DFT results

tetragonal Fe2ZnSi [P4/mmm], +1.5% [001] uniaxial strain; PBEsol; orbital magnetic moment μL of the most magnetic species 0.033 μB; energy relative to the unstrained structure 1.185 meV atom⁻¹; uniaxial stress (tension positive) 2.340 GPa
SrAuBiSe3 [P21/m]; PET-OMat-S (machine-learned potential); atomic volume 27.2 A^3/atom
rhombohedral ordered InP0.8As0.2 [R-3m]; PBEsol; enthalpy of formation -0.04 eV atom⁻¹
tetragonal Ag4ZrTe4 [I-42m]; PET-OMat-S (machine-learned potential); minimum optical phonon frequency ω_min at the Γ point (imaginary modes negative) 36.25 cm^-1
InGa2Al3P6 [R3]; r2SCAN; hole effective mass (harmonic mean over directions) 0.340 m_0; Hill-averaged shear modulus GH 49.38 GPa; Young's modulus E in the Hill approximation 124.3 GPa; elastic stiffness constant C11 158.5 GPa; elastic stiffness constant C12 57.64 GPa
monoclinic Ca2ZnNSb [P2_1/m], under biaxial strain of +0.5% in the (100) plane; PBEsol; atomic volume 21.4 A^3/atom
3R-NbS2 [R3m]; HSEsol; density of electronic states g(E) within roughly 0.2 eV on either side of the Fermi level 0.668 states/eV per atom; average Fermi velocity 3.137 10⁵ m/s
MnCoN2 [I-42d]; AM05; density of electronic states g(E) within roughly 0.2 eV on either side of the Fermi level 0.729 states/eV per atom
trigonal CsInBiH [P3m1], (0001)-plane biaxial strain: +2%, cell clamped out of plane; sX-LDA; onset of the high-absorption region (α ≥ 10/μm) 1.504 eV; reflectance (589 nm) 33.59 %; real refractive index (589 nm) 3.431; extinction coefficient at 589 nm 1.016; real refractive index (193 nm) 0.645; extinction coefficient at 193 nm 1.525
hexagonal Sc2Al [P6_3/mmc], under biaxial strain of -0.5% in the (10-10) plane; PBEsol; density of electronic states g(E) within roughly 0.2 eV on either side of the Fermi level 1.296 states/eV per atom; energy relative to the unstrained structure 0.487 meV atom⁻¹; mean in-plane stress σ∥ (positive = tensile) -0.734 GPa
hexagonal HfNbGaC [P-6m2]; PET-OMat-S (machine-learned potential) (remark: without LO-TO splitting); highest Γ-point phonon frequency 633 cm^-1
tetragonal ZrHfCu [I4mm]; WC (remark: doubtful: it includes the strain energy of another functional's geometry); enthalpy of formation -0.13 eV atom⁻¹